- B1 Cu1 S1 Se1 (I212121, orthorhombic): GGA-PBEsol static dielectric constant 10.4
- Ag1 Cs3 O1 (P63/mmc, hexagonal): GGA-PBEsol static dielectric constant 11.5